| Compound | Symmetry | Case | Theory | Remark | Result |
|---|---|---|---|---|---|
| gas-phase reaction SeEt2 + H2O → SeEt(OH) + C2H6 | - | - | transition-state theory on PBE0-D3(BJ) | not checked against measurements; the barrier from the reactants' complex may be much higher | log10 of the rate per molecule in s⁻¹ under 100 Pa of the co-reactant (200 °C) -34.6; log10 of the rate per molecule in s⁻¹ under 100 Pa of the co-reactant (300 °C) -28.0; log10 of the rate per molecule in s⁻¹ under 100 Pa of the co-reactant (400 °C) -23.3 |
| monoclinic strontium triarsenide | C2/m | r2SCAN-relaxed structure, c < b < a | LAK + Boltzmann transport with a constant relaxation time | the same calculation in r2SCAN missed its lab check on Hall coefficients for a constant mean free path; without dispersion, so weakly bound layers or chains may lie too far apart; its Fermi surface is small, so slight doping could change this greatly; the mean Hall coefficient's sign depends on the scattering that is assumed; so anisotropic that a polycrystal's value can lie far from the mean | ordinary weak-field Hall coefficient at 295 K (negative if electron-like) (averaged over directions) -2790 ×10⁻¹⁰ m³/C |
| gas-phase reaction between GeCl4 and SiF2 yielding the insertion product GeCl3SiClF2 | - | - | transition-state theory with Eckart tunneling on PBE0-D3(BJ)//ωB97X-D3(BJ) | the same calculation in ωB97M-V missed its lab check on rates; may be far slower at low pressure | log10 of the rate constant in cm³ molecule⁻¹ s⁻¹ (100 °C, high-pressure limit) -19.1; log10 of the rate constant in cm³ molecule⁻¹ s⁻¹ (200 °C, high-pressure limit) -18.1; log10 of the rate constant in cm³ molecule⁻¹ s⁻¹ (300 °C, high-pressure limit) -17.4; log10 of the rate constant in cm³ molecule⁻¹ s⁻¹ (400 °C, high-pressure limit) -16.9 |
| Mg-doped tetragonal (P42/nmc) Hf0.5Zr0.5O2 with Mg on 3.12% of cation sites and compensating vacancies on 1.56% of O sites | - | epitaxially strained to the (111) plane of the polar phase at +3% biaxial strain, in its own lowest-energy orientation, single Zr16Hf15MgO63 SQS | DFT (PBEsol) | the same calculation in r2SCAN+rVV10 missed its lab check; the tetragonal cell is distorted, and is tetragonal only on average | energy relative to the polar Pca21 film -6.6 meV per formula unit |
| amorphous SiO2 with 4.1 OH/nm² | - | reaction [C4H7O2]* + Hf(NMe2)4 → NMe2* + [C4H7O2]Hf(NMe2)3 (Hf(NMe2)4 = tetrakis(dimethylamido)hafnium) at a full inhibitor layer of butanoic acid (bound by nPrCOOH + OH* → C4H7O2* + H2O; 3.4 per nm²), 1.45 nm² surface unit cell | ωB97M-V//r2SCAN+rVV10 | not checked against measurements; one patch of a glass that a learned potential made; the separated products may be too high; the slab has a lower form | reaction energy (from the separated reactants to the separated products) -0.34 eV |
| short-circuited NiSi2(111)/Al0.75Y0.25N(0001)/NiSi2(111) capacitor with a wurtzite film and Si-terminated electrodes | - | 8 cation planes thick, ordered alloy with zigzag chains of the rarer cation, fluorite-type NiSi2 strained to fit the film, abrupt single-domain model | LDA on r2SCAN+rVV10 geometries | the same calculation in HSE06 missed its lab check | electron barrier (interface that the polarization points away from) 1.21 eV; electron barrier (interface that the polarization points toward) 0.89 eV; hole barrier (interface that the polarization points away from) 1.55 eV; hole barrier (interface that the polarization points toward) 1.88 eV |
| monoclinic hafnium dioxide | P2_1/c | pair made of a Sn-for-Hf substitution and a Si-for-Hf substitution (SnHf–SiHf), charge 0, C1 symmetry, local vibrational mode: the 2nd highest of 3 | r2SCAN meta-GGA | may lie within the host's longitudinal optical band | share of the mode's kinetic energy (on an O 1.67 Å from the defect's Si) 0.34; share of the mode's kinetic energy (on an O 1.68 Å from the defect's Si) 0.27; share of the mode's kinetic energy (on the defect's Si) 0.24; share of the mode's kinetic energy (on an O 1.65 Å from the defect's Si) 0.04 |
| substitutional F at the Al site 2.1 Å below the Al/Ru-terminated RuAl(110) surface | - | - | RPBE on rescaled rev-vdW-DF2 geometries | the same calculation in rev-vdW-DF2 missed its lab check on pure metals | substitution energy (F taken from gaseous HF minus ½ H2, Al returned to solid Al) 5.82 eV; segregation energy (from the like site 4.2 Å deep, negative if this site is favored) -0.19 eV |
| amorphous Si3N4 with 4.3 NH2 and 4.3 NH per nm² | - | reaction N-H* + Hf(NMe2)4 → N-Hf(NMe2)3* + HNMe2 (Hf(NMe2)4 = tetrakis(dimethylamido)hafnium) at a full inhibitor layer of butanal (bound by butanal → C4H8O*; 0.9 per nm²), 1.16 nm² cell, gas at 10 Pa | transition-state theory on optB88-vdW//r2SCAN+rVV10 | not checked against measurements; its edge-sharing tetrahedra may be unusually reactive; one patch of a glass that a learned potential made; the slab has a lower form; with estimated vibrations | log10 of the net rate per site in s⁻¹, ignoring competing reactions (150 °C) 3.8; log10 of the net rate per site in s⁻¹, ignoring competing reactions (250 °C) 1.9; log10 of the net rate per site in s⁻¹, ignoring competing reactions (350 °C) 0.4 |
| electron-induced loss of a singly charged hydrogen cation from gas-phase CH2FCN leaving neutral CHFCN and 2 free electrons | - | parent molecule: fluoroacetonitrile | PBE0-D3(BJ)//ωB97X-D3(BJ) | - | thermochemical threshold energy at 0 K 17.32 eV |
| H scission step SiH2OC(CH3)(CHC(CH3)(O))* → SiHOC(CH3)(CHC(CH3)(O))* + H* on the Co/Si termination of CoSi(100) | - | - | r2SCAN+rVV10//rev-vdW-DF2 | the same calculation in rev-vdW-DF2 missed its lab check; the slab's lower magnetic state isn't used; the top lies below the separated reactants or products | activation barrier from the adsorbed reactant 0.32 eV |
| cubic BAs | F-43m | interstitial O, neutral | r2SCAN + T-matrix and Boltzmann transport | this method missed its lab check; rough, as an atom is too loosely held to be harmonic | threshold defect concentration (lowering the lattice thermal conductivity at 300 K by 10%) 9.2e+17 cm⁻³; threshold defect concentration (lowering the lattice thermal conductivity at 300 K by 50%) 9.8e+18 cm⁻³ |